Computed values

* BaMn2As2O (space group P4/mmm, tetragonal): SevenNet-l3i5 (machine-learned potential) bulk modulus 60 GPa